First-principles data

We ran a mean-field microkinetic model on r2SCAN+rVV10//rev-vdW-DF2 (worse than guessing on published processes) on thermal ALD of Ir on Ir(111) using sequential pulses of Ir(EtCp)(CHD), O2 and CH3OH (doses: 10 Pa for 2 s then 100 Pa for 10 s then 100 Pa for 10 s, with 5 s purges, chd: 1,3-cyclohexadiene) (remark: this model missed its lab check; the model has no sink for the precursor's carbon, so any that stays limits growth; no growth of Ir; that may be false, as this functional puts deposition too far uphill) and found that its net Ir growth per cycle (400 °C) is 0.00 atoms/nm².